Simulation summary

Q: What does DFT-LDA give for Dy2Ni3B6 in Cmmm (compare: mixture) (remark: 4f moments left out)?
A: The LDA max. site moment is 0.00 Bohr magnetons.